In experiments on Si (Fd-3m), the defect level above the valence band is 0.31 eV (for Co, donor, assigned to interstitial Co, site assignment unconfirmed). We ran r2SCAN with HSE06 band edges on an interstitial Co atom in diamond cubic silicon and found that its transition level above valence band (+1/0) is 0.80 eV and its transition level below conduction band (+1/0) is 0.35 eV.
We ran r2SCAN with HSE06 band edges on Sr vacancy in BaSr2MgSi2O8 (P-3m1) (remark: further charges may be stable) and found that its zero phonon line (electron capture at charge -1) is 4.99 eV, its relaxation energy (electron capture at charge -1) is 1.59 eV, its mean phonon energy (electron capture at charge -1) is 69 meV, its lower bound on the Huang Rhys factor (electron capture at charge -1) is 22.9, its classical barrier to nonradiative capture (electron capture at charge -1) is 1.82 eV and its emission peak if radiative (electron capture at charge -1) is 3.40 eV.